DFT results

low-density a-InGaZnO4 model with ρ = 5.24 g·cm⁻³, O atom (bonded to 2 In and 2 Zn; 3.48 Å from the defect) at an O vacancy holding one H (charge +1; as H on metal; the missing O was bonded to 1 In, 2 Ga and 1 Zn; nearest metals Ga at 2.0 Å, Ga at 2.0 Å, Zn at 2.1 Å, In at 2.4 Å and Zn at 3.7 Å); LAK on r²SCAN geometries (remark: such values missed their lab check; a learned potential made the glass; the structure isn't a minimum in HSE06); ¹⁷O quadrupole coupling C_Q (eQV_zz/h): -3.44 MHz
NH2NH(ads) → NH2N(ads) + H(ads) on the Mo(321) surface; RPBE//rev-vdW-DF2; barrier height from the adsorbed reactant to the transition state: 0.99 eV
BuOH adsorbed on α-cristobalite SiO2(101) with 4.9 single silanols per nm², molecularly adsorbed at 0.61 per nm²; RPBE-D3//r²SCAN+rVV10 (remark: the same calculation in r2SCAN+rVV10 missed its lab check); adsorption energy (negative if bound): -0.85 eV
CHCCHCHCHCHO(ads) → CHCCHCCHCHO(ads) + H(ads) on the Ru(0001) surface; harmonic transition-state theory on rev-vdW-DF2 (remark: this method missed its lab check on barriers); 200 °C forward rate constant, log10(k/s⁻¹): 10.4; 300 °C forward rate constant, log10(k/s⁻¹): 10.9; 400 °C forward rate constant, log10(k/s⁻¹): 11.3; common logarithm of the rate constant of the back reaction in s⁻¹ per site, at 300 °C and unit coverages: 6.9
wurtzite ZnO(0001), hydroxylated at 5.6 bridging OH per nm², with Br substituted for 3.7 OH per nm², surface area of 1.08 nm² per cell; r²SCAN+rVV10 (remark: from a provisional projection; the polar slab has an unscreened field); mean ICOHP per Br–Zn bond, added Br with 2 Zn neighbours: -1.36 eV; ⟨ICOBI⟩(Br–Zn), added Br, CN_Zn = 2: 0.24
non-crystalline In-Ga oxide of metal composition In:Ga = 2:1, In atom (bonded to 5 O; to 4 O without the defect; 3.71 Å from the defect) at an O vacancy holding one H (charge -1; as H on metal; the missing O was bonded to 2 In and 1 Ga; nearest metals In at 1.4 Å, In at 1.9 Å, Ga at 2.2 Å, In at 3.4 Å and In at 3.4 Å); HSE06 on r²SCAN geometries (remark: such values missed their lab check, which had only other elements; a learned potential made the glass; metals trap two of the electrons, and in HSE06 such forms are almost never as stable as charge +1); C_Q(¹¹⁵In): 236 MHz
interstitial O in non-crystalline Ga2O3, at a site where it relaxes in charge state 0 to a peroxide ion, with O–Ga bonds of 1.97 and 1.98 Å on one O and 1.94 and 1.95 Å on the other; HSE06 (remark: a learned potential made the glass; not checked against measurements, and a related check on crystals missed; the RPA puts such levels lower in energy; one site in one model); transition level ε(0/-2) measured down from the CBM: 1.57 eV
O vacancy with extra NH, near the a-Al2O3/a-InGaZnO4 interface, at a depth of 2.4 Å in amorphous InGaZnO4 from interface 1; HSE06 (remark: one site in one model; this method missed its lab check); A_iso(14N) of the atom with the highest spin population, q = +1: 34.6 MHz
amorphous oxide with a metal composition of In:Ga:Zn = 10:1:1, O atom (bonded to 3 In and 1 Zn; 2.22 Å from the defect) at an O vacancy (charge +2; the missing O was bonded to 3 In; nearest metals In at 2.3 Å, In at 2.5 Å, In at 3.0 Å, In at 3.2 Å and In at 3.5 Å); LAK on r²SCAN geometries (remark: such values missed their lab check; a learned potential made the glass); ¹⁷O quadrupole coupling C_Q (eQV_zz/h): 2.67 MHz
O-deficient, Ca-doped monoclinic ZrO2 (P21/c), 3.12% of cation sites holding Ca and 1.56% of O sites empty for charge neutrality, coherent with the (001) plane of the polar phase at 0% biaxial strain, in its own most stable orientation, one SQS supercell (Zr31CaO63); r²SCAN (remark: not checked against measurements); smallest of the three pseudocubic lattice parameters: 5.076 Å; intermediate pseudo-cubic cell parameter: 5.288 Å; longest cell edge in the pseudocubic setting: 5.326 Å
the reaction Al(C2H5)3* → Al(C2H5)2* + C2H5* on Al/Ni-terminated NiAl(110) precovered with 3.0 (Cp) per nm², 1.64 nm² cell; RPBE//rev-vdW-DF2; transition-state energy referenced to the vapour-phase reactant: 2.45 eV
free pair of neutral beryllium and gold atoms, Be → Au (at rest), vs. E_lab, classical scattering on the repulsive part of V(r), lowest state found; scalar-relativistic r²SCAN (remark: not checked against measurements); stopping cross section due to elastic nuclear collisions at 105 eV: 21.9 eV Å²; stopping cross section due to elastic nuclear collisions at 314 eV: 37.2 eV Å²; stopping cross section due to elastic nuclear collisions at 1046 eV: 57.5 eV Å²; stopping cross section due to elastic nuclear collisions at 3137 eV: 76.2 eV Å²
4H-SiC(0001) surface with each topmost Si atom terminated by one H atom, etch step (*C)3SiH + H2O(g) + H2O(g) → (*C)3Si(OH) + H2(g) + H2O(g) (H2O replacing H, with a second H2O as the proton's relay), simulation cell of 0.98 nm²; HSE06-D3(BJ)//r²SCAN+rVV10 (remark: on the hexagonally stacked one of this polytype's two terraces); lowest unoccupied energy level of the slab relative to vacuum after the reaction step and removal of any gaseous product: -2.99 eV
monoclinic HfO2, Mo_i, charge +3, spin 1/2, about C1 symmetry, nucleus: Hf with 7 O at 2.04 to 2.25 Å, 3.87 Å from the atom with the most spin; DD-PBE0 on HSE06 geometries; Voronoi atomic spin population ρ: 0.003 electrons
Si-I, Sb_Si–H_i pair, net charge 0 e; r²SCAN (remark: such values missed their lab check; one k-point can split like atoms by about 0.3 eV; the frozen core may make Si's shifts 10 to 20% too large); initial-state shift in Si 2p core-electron binding energy (ΔCEBE) from its perfect-crystal value, for a single atom 0.7 Å from the defect center: -0.17 eV; initial-state shift in Si 2p core-electron binding energy (ΔCEBE) from its perfect-crystal value, for a single atom 2.4 Å from the defect center: -0.16 eV; initial-state Si 2p core-level shift (CLS) in binding energy vs. pristine bulk, mean over 2 atoms 2.5 Å from the defect centre: -0.16 eV; initial-state Si 2p core-level shift (CLS) in binding energy vs. pristine bulk, mean over 3 atoms 3.9 Å from the defect centre: -0.09 eV; initial-state Si 2p core-level shift (CLS) in binding energy vs. pristine bulk, mean over 3 atoms 4.0 Å from the defect centre: 0.21 eV; initial-state Si 2p core-level shift (CLS) in binding energy vs. pristine bulk, mean over 3 atoms 4.5 Å from the defect centre: -0.04 eV
TiN(111) covered by 2/3 ML O + 1/3 ML OH, both on the N sites that continue the bulk lattice, F atom (bonded to Ti of the surface) of adsorbed atomic F, surface coverage 1.08 nm⁻²; r²SCAN ΔSCF on r²SCAN+rVV10 geometries (remark: not checked against measurements; an idealized termination; a bond of the surface opens; the hole is probably overscreened in this small cell); F 1s XPS chemical shift referenced to F bonded to H in the free HF molecule after addition of the adsorbate-free surface's work function: -5.53 eV; core-hole screening part of the F 1s CLS relative to F bonded to H in an isolated HF molecule, with the pre-adsorption surface work function added to the binding energy: -4.98 eV
adlayer of EtCp on Ni/Si-terminated NiSi(010) (axes b < a < c), in-plane cell area 1.73 nm²; rev-vdW-DF2 (remark: lies above a mixture of thinner and denser layers in rev-vdW-DF2); electron work function at a surface coverage of 4.0 nm⁻²: 3.79 eV; average Bader charge per adsorbate at a coverage of 4.0 nm⁻²: -0.63 e
polar orthorhombic ZrO2 with Ti substituting for 6.25% of the cations, biaxially strained (-2%) (111) film, single Zr30Ti2O64 SQS, coherent polarization reversal, O-crossing path through Pbcm (cation planes traversed); r²SCAN+rVV10; volume per cation site at the transition state: 32.28 Å3; computed E_gap (at the transition state): 3.60 eV
gas-phase dissociative ionization e⁻ + SiMe(OH)3 → Si(OH)3⁺ + CH3 + 2 e⁻; B2GP-PLYP-D3(BJ)//ωB97X-D3(BJ) (remark: not checked against measurements); minimum energy thermochemically required for the reaction at 0 K: 10.73 eV
reaction cyclo[C(CH3)CHC(CH3)OSiO]* → SiOC(CH3)(CHC(CH3)(O))* on Rh(111); harmonic transition-state theory on RPBE//rev-vdW-DF2; 200 °C forward rate constant, log10(k/s⁻¹): -1.6; 300 °C forward rate constant, log10(k/s⁻¹): 0.5; 400 °C forward rate constant, log10(k/s⁻¹): 2.0; 300 °C reverse rate constant, log10(k/s⁻¹): 10.4
Ru(CO)4 surface species on a RuAl(100) slab with aluminum termination; r²SCAN+rVV10//rev-vdW-DF2 (remark: the same calculation in rev-vdW-DF2 missed its lab check); adsorption energy E_ads (negative = bound): -3.14 eV; E_form using solid Ru and CH4, H2O and H2 gases as references: 7.09 eV
amorphous oxide with a metal composition of In:Ga:Zn = 1:4:1, 13 O atoms (those within 4 Å of the defect) at an O vacancy (charge 0; the missing O was bonded to 1 In and 2 Ga; nearest metals Ga at 1.3 Å, Ga at 1.7 Å, In at 2.5 Å, Ga at 3.1 Å and Ga at 3.4 Å); r²SCAN (remark: not checked against measurements; a learned potential made the glass); site-averaged initial-state O 1s CLBE shift relative to the same sites without the defect: 0.01 eV
reaction Mo((CH3)3CN)2(N(CH3)2)2(g) + 4 SiH3Cl(g) → MoSi2(s) + (CH3)3CNH2(g) + CH3C(CH2)CH3(g) + 2 CH3NCH2(g) + 2 SiCl2(g) + 5 H2(g) + NH3(g); ωB97M(2) with measured sublimation enthalpies and rev-vdW-DF2's formation energy of the solid (remark: the same calculation in ωB97M-V missed its lab check); ΔH_rxn(298 K): 2.03 eV
Pt2Si in I4/mmm; r²SCAN (remark: not checked against measurements); spin-summed Fermi surface area: 28.3 Å⁻²; mean Fermi velocity v_F: 12.2 ×10⁵ m/s; g(E_F), electronic density of states per atom at the Fermi level: 0.235 states/(eV atom)